Task: estimate the ωB97X-D3(BJ) result for gaseous Fe(CO)(NO)2⁺ (doublet, cation of: carbonyldinitrosyliron).
Answer: lowest Hirshfeld spin population on one nitrosyl ligand -0.94 and highest Hirshfeld spin population on one nitrosyl ligand -0.90